First-principles data

| compound | symmetry | system | functional | remark | result |
|---|---|---|---|---|---|
| Al₂SrH₂(112̄0) | No. 164 | 9.0 Å thick film | DFT (PBEsol) | - | calculated band gap 0.0 eV |
| GaAuMg₂Se₄ | No. 121 | - | PET-OMat-S (machine-learned potential) | - | bulk modulus 50 GPa |
| CuSn₃O₄ | - | phosphorus substitutional on oxygen (P_O) (next to 4 Sn) in a sheet, sublattice concentration 1/16 | HISS | doubtful | work function 5.3 eV |
| Hg₂Cd₃Se₂S₃ | No. 44 | - | hybrid DFT (HSE06) | - | density 6.081 g/cm³; mean distance to the nearest neighbour 2.578 Å; lattice constant a 4.248 Å; lattice constant b 21.24 Å; lattice constant c 6.009 Å; mean distance from Se to its 4 nearest neighbours 2.655 Å |
| ordered GaAs₀.₅Sb₀.₅ | No. 156 | germanium substitutional on gallium (Ge_Ga) (next to 4 Sb), sublattice concentration 1/16 | AM05 | doubtful: it includes the strain energy of another functional's geometry | substitution energy 0.9 eV |
| Al₂MnTi | No. 123 | neutral titanium monovacancy (V_Ti), 32-atom simulation cell | hybrid DFT (HSE06) | - | density of states within about 0.4 eV of the Fermi level 0.378 states/eV per atom; spin polarisation near the Fermi level -24.33 %; largest spin moment on one atom 3.725 μB |
| RhO2 | Pa-3 | (001) surface, 14.4 Å film | r2SCAN+D3(BJ)-ATM | - | density of states within about 0.2 eV of the Fermi level 0.825 states/eV per atom |
| AlGa₂In₃As₆ | No. 1 | silicon substitutional on arsenic (Si_As) (site 1 of 3), sublattice concentration 1/18 | DFT (PBEsol) | - | substitution energy 1.3 eV |